DFT results

the reaction WHBr* → WBr* + H* on W(110) | harmonic transition-state theory on optB88-vdW//rev-vdW-DF2 (remark: the same calculation in rev-vdW-DF2 missed its lab check on barriers) | log10 k_fwd (s⁻¹) at 200 °C 7.1 | log10 k_fwd (s⁻¹) at 300 °C 8.2 | log10 k_fwd (s⁻¹) at 400 °C 9.0 | log10 of the reverse rate constant in s⁻¹ at 300 °C, per site at unit coverages 9.7
phosphorus-doped 2H-MoS2 (P63/mmc) at a doping level of 7.7×10²⁰ atoms/cm³ (2.08% S-site substitution), bulk layered crystal, periodic array of neutral dopants, at the undoped r2SCAN+rVV10 lattice, no spin-orbit coupling | HSE06 on r2SCAN+rVV10 geometries (remark: this method missed its lab check) | calculated doped-minus-undoped band gap difference using the host-like band edges -0.148 eV
one Mn atom on free-standing monolayer h-BN with a single B vacancy whose 3 rim atoms are replaced by O | rev-vdW-DF2 on r2SCAN+rVV10 geometries (remark: the same calculation in r2SCAN+rVV10 missed its lab check) | Eb at the lowest-energy site, relative to the free atom (positive = bound) 0.23 eV | ETS − E_free atom for penetration through the sheet 1.93 eV | ΔE at the most stable site, relative to an adatom on the defect-free sheet -0.07 eV | transition-state energy of through-layer migration, adatom on the pristine layer as reference 2.09 eV
AlN, vacant aluminum site adjacent to an oxygen-for-nitrogen substitution, charge -1, spin 1/2, about C1 symmetry, nucleus: O with 3 Al at 1.81 to 1.82 Å, part of the defect, 3.56 Å from the atom with the most spin | r2SCAN on HSE06 geometries | ¹⁷O quadrupole coupling constant 3.37 MHz | net spin within the atom's Voronoi cell 0.000 electrons
the reaction CuCl* → Cu* + Cl* on Al-terminated θ-CuAl2(001) precovered with 15.7 Al per nm², 1.46 nm² cell | rev-vdW-DF2 (remark: this method puts whole depositions too far uphill; the surface itself rearranges; an adsorbed state may be short-lived; it may split as it lands) | reaction energy relative to isolated adsorbed species, without coadsorbate interactions -0.43 eV
reactant complex of the gas-phase reaction HfCp2Cl2 + SiH3OSiOSiH3 → Hf(SiCl(OSiH3)2)Cp2Cl, singlet; second reactant: a molecular model of a twofold Si, which is a silylene; surface modeled: silica | PBE0-D3(BJ)//ωB97X-D3(BJ) (remark: not checked against measurements) | ΔH_298 with respect to the isolated reactants -33.3 kJ/mol
pseudomorphic Mg on Zr(0001), 2 monolayers | r2SCAN+rVV10 (remark: the slab's magnetism may be an artefact) | E_vac − EF 4.10 eV | shortest distance between the first layer and substrate Zr atoms 3.24 Å | size of the outermost atomic layer's Hirshfeld spin moment, per atom 0.00 μ_B
HfO2 (polar orthorhombic Pca2₁) doped with Nd on 6.25% of the cation sublattice and charge-balanced by vacancies on 1.56% of O sites, (001) film at +2% biaxial strain, one quasi-random Hf30Nd2O63 cell, single domain, axis 1 the long one and 3 along the polarization as counted from fluorite | r2SCAN (remark: not checked against measurements) | elastic stiffness C44 83 GPa | elastic stiffness C55 47 GPa | elastic stiffness C66 91 GPa